DFT results

crystal, space group, functional, result
orthorhombic molybdenum cobalt boride (Mo2CoB2), Immm, r²SCAN, plasma frequency along the a axis 4.1 eV; b-axis plasma energy 4.8 eV; plasma energy along the c axis 3.7 eV
Zr2N, P42/mnm, r²SCAN, plasma frequency along the a axis 3.2 eV; plasma energy along the c axis 5.2 eV
Ta4CuGe, I422, PBEsol + spin-orbit coupling, plasma frequency along the a axis 2.8 eV; plasma energy along the c axis 4.4 eV
CaRh6As4, P-6m2, r²SCAN, plasma frequency 3.1 eV; rms electron speed at EF 0.34 ×10⁶ m/s; spin-summed Fermi-level DOS 0.49 per eV per atom; total e–ph coupling constant 0.52; transport EPC parameter 0.54; phonon energy ħω where cumulative λtr(ω) reaches λtr/2 16 meV
SrRhGe3, I4mm, r²SCAN, plasma frequency along the a axis 4.0 eV; plasma energy along the c axis 4.7 eV
cubic Ni-Cu compound NiCu3, Pm-3m, r²SCAN, plasma frequency 6.2 eV; rms electron speed at EF 0.60 ×10⁶ m/s; spin-summed Fermi-level DOS 0.46 per eV per atom; total e–ph coupling constant 0.10; transport EPC parameter 0.11; phonon energy ħω where cumulative λtr(ω) reaches λtr/2 21 meV
Mg2Rh4GaSn, P4/mmm, r²SCAN, plasma frequency 4.5 eV; rms electron speed at EF 0.70 ×10⁶ m/s; spin-summed Fermi-level DOS 0.23 per eV per atom; total e–ph coupling constant 0.07; transport EPC parameter 0.08; phonon energy ħω where cumulative λtr(ω) reaches λtr/2 18 meV
PdPt2Sn4, R-3m, PBEsol + spin-orbit coupling, plasma frequency along the a axis 6.5 eV; plasma energy along the c axis 4.0 eV
beta-NiGa, -, r²SCAN, plasma frequency 7.4 eV; rms electron speed at EF 0.79 ×10⁶ m/s; electron–phonon coupling-weighted log-average phonon energy ħω_log 13 meV; λ-weighted rms phonon frequency √⟨ω²⟩ 15 meV; EPC constant λ × second moment of the phonon energy ⟨ω²⟩ 110 meV²; energy below which phonons contribute 50% of the EPC constant λ 13 meV
tetragonal zirconium palladium silicide (ZrPd2Si2), I4/mmm, r²SCAN, plasma frequency 5.5 eV; rms electron speed at EF 0.63 ×10⁶ m/s; electron–phonon coupling-weighted log-average phonon energy ħω_log 13 meV; λ-weighted rms phonon frequency √⟨ω²⟩ 19 meV; EPC constant λ × second moment of the phonon energy ⟨ω²⟩ 190 meV²; energy below which phonons contribute 50% of the EPC constant λ 13 meV
orthorhombic Sc2GeAs, Cmcm, r²SCAN, plasma frequency 2.9 eV; rms electron speed at EF 0.45 ×10⁶ m/s; electron–phonon coupling-weighted log-average phonon energy ħω_log 18 meV; λ-weighted rms phonon frequency √⟨ω²⟩ 21 meV; EPC constant λ × second moment of the phonon energy ⟨ω²⟩ 120 meV²; energy below which phonons contribute 50% of the EPC constant λ 18 meV
tetragonal Cr-Zn compound CrZn8, I4/mmm, PBEsol, spin-resolved plasma frequency (majority channel) 4.8 eV; N(EF) for majority spin 0.15 per eV per atom; majority-spin electron–phonon coupling constant λ 0.38; majority-spin transport electron-phonon coupling constant 0.41; plasma frequency of the minority-spin carriers 3.9 eV; minority-spin density of states at the Fermi level 0.16 per eV per atom